First-principles data

compound, space group, system, functional, remark, result
"F-covered Au(111) at a coverage of 6.9 F atoms/nm², starting from the clean surface", -, "reaction 1/2 F2(g) → F(surface), 0.87 nm² surface cell", r2SCAN+rVV10, "this method missed its lab check; a rebuilt layer, which a real surface needn't reach", mean reaction energy (from zero up to this coverage) -1.86 eV; mean reaction energy (from 4.6 per nm² up to this coverage) -1.68 eV
the gas-phase protolysis Rh(hfac)(CO)2 + HCl → RhCl(CO)2 + Hhfac, -, "Hhfac: hexafluoroacetylacetone (enol), hfac: hexafluoroacetylacetonate", ωB97M-V//ωB97X-D3(BJ), this method missed its lab check on transition metals' reaction enthalpies, reaction enthalpy at 298 K 85.8 kJ/mol; Gibbs energy of reaction at 100 °C and 1 bar 63.3 kJ/mol; Gibbs energy of reaction at 200 °C and 1 bar 56.9 kJ/mol; Gibbs energy of reaction at 300 °C and 1 bar 50.7 kJ/mol; Gibbs energy of reaction at 400 °C and 1 bar 44.4 kJ/mol
amorphous Ga-Zn mixed oxide with a molar Ga-to-Zn ratio of 1:1, -, "O atom (bonded to 1 Ga and 3 Zn; 3.46 Å from the defect) at an O vacancy with one H 2.2 Å away (charge -1; as H on metal; the missing O was bonded to 1 Ga and 3 Zn; the metals nearest to the vacant site are Ga at 1.5 Å, Zn at 1.7 Å, Zn at 1.8 Å, Zn at 2.0 Å and Ga at 3.3 Å)", LAK on r2SCAN geometries, such values missed their lab check; a learned potential made the glass; metals trap two of the electrons, quadrupole coupling C_Q of ¹⁷O -2.89 MHz
non-crystalline InGaZnO4 carrying 6.9 OH per nm² of surface, -, "N atom (in C4H13HfN2O; bonded to 2 C and Hf) of the adsorbed product of the step O-Hf(NMe2)3* + H2O → O-Hf(NMe2)2(OH)* + HNMe2 (earlier: Hf(NMe2)4 binds at O-H and loses NMe2 as HNMe2), θ = 0.86 nm⁻²", r2SCAN ΔSCF on r2SCAN+rVV10 geometries, "not checked against measurements; one small patch, and a learned potential made the glass; the surface is metastable, as it has a lower form; the product may have lower forms", core-level N 1s binding-energy shift (relative to N bonded to 2 C and Hf in gaseous Hf(NMe2)4) -0.41 eV; initial-state part of the N 1s shift (relative to N bonded to 2 C and Hf in gaseous Hf(NMe2)4) 0.34 eV; final-state (screening) part of the N 1s shift (relative to N bonded to 2 C and Hf in gaseous Hf(NMe2)4) -0.75 eV
monoclinic HfO2, No. 14, "nitrogen–tin complex (NO–SnHf), lowest-energy configuration for each charge state", HSE06, its two charges lie on unlike sites or axes; a charge isn't stable at this strain; not checked against measurements, transition level above the valence band top at +2% biaxial strain in the (001) plane (+1/-1) 1.707 eV
isolated slab with 6 metal-atom layers built from bulk ferroelectric Pca21 Hf0.5Zr0.5O2 in the (001) orientation, -, "polarization along c, alternating Hf and Zr planes, 1×2 surface cell, 2 × (OH⁻ on +P, H⁺ on −P), 2 Lu on Hf sites and 1 O vacancy per 53 Å² cell, dopants in the surface cation layer on the −P side", LDA on r2SCAN+rVV10 geometries, not checked against measurements; sensitive to the arrangement of H, change on doping in the vacuum-level step (polarization's positive face minus polarization's negative face) 0.02 eV
excess oxygen atom in a-TaB2, -, "in one cell, at the most stable site, with nearby atoms B 1.43, Ta 2.07, Ta 2.12, Ta 2.31 Å away, without zero-point energy", RPBE on rescaled r2SCAN geometries, not checked against measurements; a learned potential made the glass, "solution energy at the most stable site (per atom, from triplet O2 gas) -1.89 eV"
aqueous-phase Si–Br bond breaking induced by the HF2⁻ ion in Si(SiH3)3–Br (model cluster for halogen-etched silicon), -, "4 additional explicit H₂O, etchant at 1 mol L⁻¹, associative reaction path", PBE0-D3(BJ)/SMD//B3LYP-D4, this method missed its lab check, "Gibbs energy of the reactant complex relative to the separated reactants (25 °C) 25.9 kJ/mol; Gibbs energy of the intermediate relative to the separated reactants (adduct, 25 °C) -6.2 kJ/mol; Gibbs energy of the product complex relative to the separated reactants (25 °C) -28.4 kJ/mol"
Mo3Si, No. 223, "Cl at a vacancy trap on the Mo sublattice, vacancy creation plus Cl insertion beside 6 Mo and 3 Si, HCl dissociating to supply Cl and give off H2, removed Mo at the pure element's chemical potential", RPBE on rescaled r2SCAN geometries, not checked against measurements, solution energy (without zero-point energy) 5.05 eV; solution energy (with zero-point energy from r2SCAN) 5.05 eV
"(010)-oriented β-Ga2O3 with a hydroxylated surface (terminal OH: 5.8 × 10¹⁴ cm⁻², bridging OH: 5.8 × 10¹⁴ cm⁻²)", -, "surface Ga atom (bonded to 4 O, and to N of the adsorbate; 1.9 Å below the adsorbate-free surface's top heavy atom) beside the adsorbed product of the step OH* + NH3 → NH2* + H2O, θ = 0.73 nm⁻²", HSE06 ΔSCF on r2SCAN+rVV10 geometries, "its lab check passed, but had no case like this; its calibration, in a metal, may not carry over; the product may have lower forms", "core-level Ga 2p3/2 binding energy (from the vacuum level of the adsorbate-free surface, calibrated to one measured line) 1122.67 eV"
hydroxylated α-quartz SiO2(10-10) with 7.6 vicinal silanols nm⁻², -, "etch step (*O)2SiF2 + HF(g) + NH3(g) → (*O)SiF3 + *OH + NH3(g) (HF breaking the Si-O back bond, with NH3 as the proton's relay; once the site has reacted with 1 HF), 1.31 nm² surface cell", rev-vdW-DF2//r2SCAN+rVV10, r2SCAN+rVV10 missed its lab check on barriers; a lower path may exist; a proton is already shared or passed in the adsorbed state, activation barrier (from the adsorbed state) 1.10 eV
TiCl4 adsorbed on Al-terminated γ-TiAl(110) precovered with 8.8 H per nm², -, 1.37 nm² cell, RPBE//rev-vdW-DF2, the same calculation in rev-vdW-DF2 missed its lab check on clean surfaces, adsorption energy (negative if bound) -1.42 eV; change in adsorption energy from the clean surface (positive if weaker) -0.15 eV
hydroxylated anatase TiO2(001) with 4.7 terminal OH/nm², -, "reaction O-H* + SiH3(NiPr2) → O-SiH3* + HNiPr2 (first ligand exchange), 1.28 nm² surface cell", r2SCAN+rVV10, not checked against measurements, "adsorption energy before reaction (negative if bound) -0.90 eV; reaction energy (from the separated reactants to the separated products) -0.78 eV; reaction energy (from the separated reactants to the adsorbed products, before desorption) -1.20 eV; desorption energy of the gaseous product 0.42 eV"
wurtzite ZnS with Mg on 16.7% of the cation sites, -, "stress-free, one quasi-random Zn40Mg8S48 cell, uniform polarization reversal through the layered hexagonal structure", r2SCAN+rVV10, -, volume per cation site (at the transition state) 39.40 Å³; c/a ratio (at the transition state) 1.425; calculated band gap (at the transition state) 2.02 eV
the reaction SiH2Cl* → SiHCl* + H* on Si/Ti-terminated C54-TiSi2(131) (axes a < b < c), -, -, rev-vdW-DF2, not checked against measurements, reaction energy (each species adsorbed separately) -0.27 eV
the aqueous oxidation of the Si-B bond of SiH2(OH)-BH3⁻ (a cluster model of boron-doped silicon) by H2O2 with F⁻, -, "3 further explicit waters, etchant at 1 mol/L, its parts already together, one-step oxidation", PBE0-D3(BJ)/SMD//B3LYP-D4, this method missed its lab check; continuum solvation is poor at so high a charge, "Gibbs energy of the reactant complex relative to the separated reactants (25 °C) 18.9 kJ/mol; Gibbs energy of the transition state relative to the separated reactants (Si-O forms, B-O forms, Si-B breaks, O-O breaks and H transfer, 25 °C) 125.6 kJ/mol; Gibbs energy of the product complex relative to the separated reactants (25 °C) -447.8 kJ/mol"
"4H-polytype SiC, (000-1) surface with bilayer steps, remaining dangling bonds terminated by H", -, "reaction SiH2Cl* + H* → SiH2* + HCl(g) (elimination from an adsorbed fragment; the group's Cl leaves with the other site's H, and its Si atom bonds to that site) at an atom of a step's edge and a top atom bonded to it (Si-SiH2Cl and C-H), 2.62 nm² surface cell", ωB97M-V//r2SCAN+rVV10, not checked against measurements, "activation barrier 3.01 eV; reverse barrier (from the adsorbed products) 0.20 eV; overall barrier (largest rise from any state to a later one, desorption included) 3.08 eV"
amorphous Hf2Si2O5N2, -, "one N2 molecule, at one cell's lowest site, centred 3.06 Å from the nearest atom of the undisturbed glass, closest contact N to Hf 2.63 Å", r2SCAN on r2SCAN+rVV10 geometries, not checked against measurements; a learned potential made the glass, "solution energy (from the free gas, negative if bound) -0.25 eV"
amorphous In-Ga oxide (In:Ga = 1:1), -, "In atom (neighbours O at 2.10, 2.11, 2.17, 2.18, 2.19 and 2.21 Å; nearest metal Ga at 3.12 Å; 2.53 Å from the defect) at interstitial H (charge +1; as a hydroxyl; nearest metals In at 2.5 Å, Ga at 2.7 Å, In at 2.7 Å, In at 2.8 Å and Ga at 2.9 Å)", LAK ΔSCF on r2SCAN geometries, "not checked against measurements; a learned potential made the glass; without the cell's charged background, about 0.2 eV higher per unit of positive charge", core-level In 3d binding-energy shift (relative to its element's mean in the defect-free film) -0.33 eV
Ge dangling-bond defect of the Ge_2O≡Ge type near the interface of SiO2 on Ge(001), -, "0.6 Å into the Ge from interface 1, total charge 0, reaction: Ge• + HCl → Ge-Cl + H", LC-ωPBE + transition-state theory with a kT/h prefactor, "one path at one site in one model; a route with other bond changes is lower; the released atom ends up bonded, not free; an end point may not be fully relaxed; may include a change elsewhere in the stack; more than one step, with one saddle converged; not checked against measurements", log10 of the zero-point-corrected reverse rate per second (at 125 °C) -1.5; log10 of the zero-point-corrected reverse rate per second (at 400 °C) 4.6
cubic AlP, -, copper replacing aluminum (CuAl), DD-RSH-CAM, this method missed its lab check on levels, emission width at 300 K (electron capture at charge 0) 0.29 eV
InAlP2 (P-4m2) with 1.56% of the P sites occupied by O (3.4×10²⁰ cm⁻³), -, "non-SOC calculation, ordered alloy host at its undoped r2SCAN lattice constants, periodic neutral impurity array", TASK on r2SCAN geometries, not checked against measurements; one dopant per cell can't show mixed charge states, number of free carriers per dopant in the host's bands 0.00
the reaction cod* → cyclo[CH2CH2CHCHCH2CHCHCH]* + H* on Al/Cu-terminated θ-CuAl2(101), -, "cod: 1,5-cyclooctadiene", harmonic transition-state theory on RPBE//rev-vdW-DF2, -, "log10 of the backward rate constant in s⁻¹ (300 °C, per site at unit coverages) 5.8; log10 of the reaction probability per collision from the gas (300 °C) -15.6"
Sn_5/h-BN monolayer, -, prior to any reaction with the substrate, r2SCAN+rVV10, this method missed its lab check, energy of the heaped or upright form less the flat-lying form -0.79 eV
B1 MgO, -, "gallium–scandium complex (GaMg–ScMg), lowest-energy configuration for each charge state", HSE06, not checked against measurements, change in formation energy at a hydrostatic volume change of -1.5% (charge 0) 237 meV; change in formation energy at a hydrostatic volume change of +1.5% (charge 0) -233 meV; change in formation energy at -2% biaxial strain in the (001) plane in the most favourable orientation (charge 0) 453 meV; change in formation energy at +2% biaxial strain in the (001) plane in the most favourable orientation (charge 0) -416 meV; change in formation energy at -1% strain under uniaxial stress along [110] in the most favourable orientation (charge 0) 52 meV; change in formation energy at +1% strain under uniaxial stress along [110] in the most favourable orientation (charge 0) -144 meV
bare Mo(110) surface, -, "band of the C-H stretch of CH3 bonded to Mo and Si (the highest in wavenumber of 3 such; 2 modes per cell) at the reacting site after the step SiHMe3 → SiMe3* + H*, cell area 1.1 nm²", r2SCAN+rVV10, the product may have lower forms, mean length of the stretching bonds 1.094 Å; Cartesian force constant between the bond's two atoms (along the bond) 30.2 eV/Å²
(0001)-oriented α-Al2O3 with its surface hydroxylated to 15.3 bridging OH per nm², -, "Ga atom (bonded to 3 N, and to O of the surface) of intact adsorbed Ga(NMe2)3, θ = 0.73 nm⁻²", r2SCAN ΔSCF on r2SCAN+rVV10 geometries, "its lab check passed, but had no case like this; its calibration, in a metal, may not carry over", "core-level Ga 2p3/2 binding energy (from the vacuum level of the adsorbate-free surface, calibrated to one measured line) 1121.57 eV"
an extra Ir atom in amorphous ZrSiO4, -, "charge -1, Fermi level at mid-gap, mean over cells' lowest sites", PBEsol on r2SCAN geometries, not checked against measurements; a learned potential made the glass, solution energy (against bulk Ir) 4.41 eV; solution energy (against a free Ir atom) -3.96 eV
CoSi, P213, "randomly placed interstitial N atoms, 3.1 per 100 lattice sites, begun with parallel moments, atoms at rest, averaged over directions", r2SCAN + Kubo-Greenwood on PBEsol geometries, "not checked against measurements; unreliable and perhaps mostly an artifact, as the method gives even the perfect crystal a sizable resistivity; the host has few or slow carriers, so it may be off severalfold; this functional tends to overestimate metals' moments", residual resistivity of one spin channel alone (spin parallel to the starting moments) 880 μΩ cm; residual resistivity of one spin channel alone (spin antiparallel to the starting moments) 860 μΩ cm
gas-phase dissociative ionization e⁻ + LaH(NEtMe)2 → La(NEtMe)2 + H⁺ + 2 e⁻, -, -, ωB97M-V//ωB97X-D3(BJ), not checked against measurements, thermochemical threshold energy at 0 K 16.51 eV
gaseous Y(NHMe)3, -, name: tris(methylamido)yttrium, ωB97M-V//ωB97X-D3(BJ), not checked against measurements, vertical ionization energy 7.90 eV; adiabatic ionization energy 7.31 eV; adiabatic electron affinity 0.16 eV; anion vertical detachment energy 0.46 eV
pristine (-111) facet of m-ZrO2, -, "one impact of a neutral 25 eV Ar atom, θ = 0°, aim point 0.1 Å from the topmost Zr atom, impact parameters 1.71 Å to O at the top and 0.10 Å to Zr at 0.9 Å below the top, T = 0 K", r2SCAN molecular dynamics, "one trajectory, not a mean", "greatest depth of the Ar (below the host's highest atom, negative above it) -0.58 Å; closest approach of the projectile to any O atom 2.03 Å; closest approach of the projectile to any Zr atom 1.60 Å; greatest recoil energy of any of the slab's O atoms 3.19 eV; greatest recoil energy of any of the slab's Zr atoms 14.68 eV"